Calculated properties

formula	symmetry	system	theory	nearest-neighbor C-Se distance (charge state +1) [angstrom]	Δr(C) from the lattice site, q = +1 [angstrom]	nearest-neighbor C-Se distance (charge state -1) [angstrom]	Δr(C) from the lattice site, q = -1 [angstrom]	nearest-neighbor C-Se distance (charge state -2) [angstrom]	Δr(C) from the lattice site, q = -2 [angstrom]
MgZn3Se4 (magnesium zinc selenide)	P-43m	C-on-Zn substitution (C_Zn), an ordered alloy	r2SCAN	1.98	0.44	1.97	1.58	1.83	2.16